First-principles data

diamond cubic Si, complex of Na in an interstitial position and a substitutional Pt impurity, charge 0, spin 1/2, about C1 symmetry, nucleus: Na with 9 Si at 2.51 to 2.83 Å and 1 Pt at 2.67 Å, part of the defect, 2.67 Å from the atom with the most spin by HSE06 (remark: the ground state is unsure) -> ²³Na nuclear quadrupole coupling constant -0.76 MHz, EFG asymmetry parameter η 0.79, spin density integrated over the atom's Voronoi cell 0.008 electrons